First-principles data

crystal & symmetry & system & method & remark & result & observed \\
\hline
InLiH2F2 & R3m, rhombohedral & - & PBE+D3(BJ) & - & computed E_gap 2.11 eV & - \\
Mo2Se2STe & - & 2D sheet & DFT (PBE) & doubtful & CBM depth below vacuum 3.50 eV & - \\
ordered Si0.5Ge0.125Sn0.375 & Cm, monoclinic & +2% uniaxial deformation along [100] & r2SCAN meta-GGA & - & atomic volume 25.8 Å^3/atom & - \\
ordered Sn0.5Ge0.5 & P6_3mc, hexagonal & -2.4% uniaxial deformation along [0001] & DFT-LDA & - & density of states within about 0.2 eV of the Fermi energy 0.030 states/eV per atom; E_strain 6.090 meV per atom; σ (uniaxial, tension positive) -3.012 GPa & - \\
Ru2CoNiSi8 & Cm & -2% uniaxial strain along [010] & DFT (PBEsol) & - & atomic volume 13.5 Å^3/atom & - \\
Pb4SSeTe2 & R3m & +3% biaxial strain in the (0001) plane & DFT-LDA & - & E_strain 11.31 meV per atom; average in-plane normal stress (+ tensile, − compressive) 2.052 GPa & - \\
ordered Hg0.25Zn0.75Te & Cm, monoclinic & - & mBJ & - & conduction-band effective mass 0.16 mₑ & - \\
GaAl2Sb3 & Imm2 & - & r2SCAN+rVV10 & - & atomic volume 29.1 Å^3/atom & - \\
trinickel boride (Ni3B) & Pnma, orthorhombic & - & SevenNet-0 (machine-learned potential) & - & heat of formation -0.28 eV/atom & formation enthalpy = -88.9 kJ/mol (orthorhombic, 298 K) \\
NbWO4 & Pmn2_1, orthorhombic & - & DFT (PBE) & - & density of states within about 0.4 eV of the Fermi energy 0.431 states/eV per atom & - \\
CsSnClI2 & Pmmm, orthorhombic & - & DFT (PBE) & - & longest Cl–neighbour distance in the first coordination sphere 2.766 Å & - \\
TaGeSi & P4/mmm, tetragonal & - & DFT (PBEsol) & - & density of states within about 0.2 eV of the Fermi energy 0.268 states/eV per atom & - \\